Formula  Space group  Functional  Volume [Å3/atom]
Zr₃Al₃C₅  P6₃/mmc  PET-OMat-S (machine-learned potential)  12.3